DFT results

Q: What does r2SCAN+rVV10 give for the band of the symmetric N-H stretch of NH2 bonded to Al (one mode per cell) at the reacting site after the step N-H* + Hf(NEtMe)4 → N-Hf(NEtMe)3* + HNEtMe on AlN(10-10) passivated with one NH<sub>2</sub> group on every outermost Al and one H atom on every outermost N (computational cell 0.9 nm² in area) (remark: noisy force constants; the product may have lower forms)?
A: The harmonic frequency ω is 3496 cm-1, the anharmonic wavenumber ν̃_anh (Morse approximation) is 3338 cm-1 and the harmonic vibrational frequency upon H-to-D isotopic substitution is 2531 cm-1.

Task: estimate the HSE06 at r2SCAN's lattice result for an interstitial N atom paired with a substitutional Te dopant (N<sub>i</sub>–Te<sub>Si</sub>) in Si (charge +1, Cs symmetry, local vibrational mode: the 2nd highest of 3).
Answer: vibrational wavenumber in the harmonic approximation using a cell with 64 sites and a single k point 701 cm-1

Q: What does PBEsol give for the band of the symmetric N-C stretch of CH3 bonded to N (mixed with the rock of CH3 bonded to N; 2 modes per cell) at the reacting site before the step O-H* + O-Hf(C5H5)(NMe2)2* → (O)2Hf(C5H5)(NMe2)* + HNMe2 (earlier: HfCp(NMe2)3 binds at O-H and loses NMe2 as HNMe2) on amorphous SiO<sub>2</sub> with 4.1 OH/nm² (computational cell 1.5 nm² in area) (remark: such values missed their lab check in r2SCAN+rVV10; one small patch, and a learned potential made the glass)?
A: The intensity-weighted band centre (harmonic) is 941 cm-1.

Q: What does r2SCAN+rVV10 give for the band of the bend of CH bonded to C and Si (the lower in wavenumber of 2 such; one mode per cell) at the reacting site after the step C2H2(g) → C2H2* (at the two atoms of one dimer (bare Si and bare Si)) on otherwise H-covered 3C-SiC(001)-2×1 (computational cell 1.5 nm² in area) (remark: the product may have lower forms)?
A: The harmonic frequency ω is 737 cm-1 and the harmonic vibrational frequency upon H-to-D isotopic substitution is 598 cm-1.

Task: estimate the PBEsol at r2SCAN's lattice result for a Si-for-Hf substitution paired with a C-for-O substitution (Si<sub>Hf</sub>–C<sub>O</sub>) in monoclinic HfO<sub>2</sub> (charge +4, at a 3-fold site of O, C1 symmetry, local vibrational mode: the highest of 3, mainly a stretch of O-C) (remark: its lab check passed, but had no case like this).
Answer: harmonic frequency ω 1495 cm-1

Task: estimate the PBEsol at r2SCAN's lattice result for a P-for-Si substitution paired with a P-for-Si substitution (P<sub>Si</sub>–P<sub>Si</sub>) in beta-Si<sub>3</sub>N<sub>4</sub> (charge -2, C1 symmetry, local vibrational mode: the highest of 4 found about its light atoms, mainly a stretch of N-P) (remark: further local modes may be missing).
Answer: harmonic frequency ω 1265 cm-1

Q: What does PBEsol give for an interstitial H atom paired with a C-for-S substitution (H<sub>i</sub>–C<sub>S</sub>) in molybdenite (MoS<sub>2</sub>) [P6<sub>3</sub>/mmc, hexagonal] (2H polytype, at the measured lattice, charge -1, C3v symmetry, local vibrational mode: the highest of 5, mainly a stretch of C-H)?
A: The harmonic frequency ω is 2992 cm-1.

Q: What does rev-vdW-DF2 give for the band of the bend of OH bonded to two Al (the 2nd highest in wavenumber of 3 such; 2 modes per cell) at the reacting site before the step O-H* + MoCl5 → O-MoCl4* + HCl on hydroxyl-terminated α-Al<sub>2</sub>O<sub>3</sub>(0001) (15.3 μ-OH/nm²) (computational cell 1.4 nm² in area) (remark: such values missed their lab check in r2SCAN+rVV10; less sure, as it couples to atoms that were held)?
A: The intensity-weighted band centre (harmonic) is 787 cm-1.

Task: estimate the ωB97X-D3(BJ) result for gaseous MoOClBr⁻ (doublet, anion of: bromochlorooxomolybdenum).
Answer: harmonic vibrational wavenumber (mode 1 of 6, in increasing order) 78 cm-1, harmonic vibrational wavenumber (mode 2 of 6, in increasing order) 131 cm-1, harmonic vibrational wavenumber (mode 3 of 6, in increasing order) 176 cm-1, harmonic vibrational wavenumber (mode 4 of 6, in increasing order) 254 cm-1, harmonic vibrational wavenumber (mode 5 of 6, in increasing order) 360 cm-1 and harmonic vibrational wavenumber (mode 6 of 6, in increasing order) 1064 cm-1

Task: estimate the ωB97X-D3(BJ) result for gaseous VI2⁻ (quintet, anion of: vanadium diiodide).
Answer: harmonic vibrational wavenumber (mode 1 of 4, in increasing order) 39 cm-1, harmonic vibrational wavenumber (mode 2 of 4, in increasing order) 56 cm-1, harmonic vibrational wavenumber (mode 3 of 4, in increasing order) 121 cm-1 and harmonic vibrational wavenumber (mode 4 of 4, in increasing order) 279 cm-1

Task: estimate the HSE06 at r2SCAN's lattice result for an interstitial H atom paired with a substitutional As dopant (H<sub>i</sub>–As<sub>C</sub>) in diamond (C) (charge 0, C3v symmetry, local vibrational mode: the 2nd highest of 2, 2-fold degenerate).
Answer: harmonic frequency ω 1914 cm-1